DFT results

crystal	case	theory	remark	isotropic hyperfine constant A_iso of ¹¹⁵In [MHz]	smallest-magnitude principal value of the ¹¹⁵In hyperfine tensor [MHz]	¹¹⁵In A-tensor principal value (middle by absolute value) [MHz]	strongest principal hyperfine coupling to the indium-115 nucleus [MHz]
low-density non-crystalline InGaZnO4 (mass density 5.53 g/cm³)	In atom (neighbours O at 2.08, 2.10, 2.14 and 2.24 Å; nearest metal In at 3.26 Å; 2.17 Å from the defect) at an O vacancy (charge +1; the missing O was bonded to 2 In and 2 Zn; nearest metals In at 1.9 Å, In at 2.2 Å, Zn at 2.4 Å, Zn at 3.1 Å and Zn at 3.6 Å)	r²SCAN	not checked against measurements; a learned potential made the glass; this method's Ga and In couplings were 30 to 70% too small in two measured radicals; the isotropic part lacks core polarization; this form is never the stable one in HSE06	1097	1075	1079	1135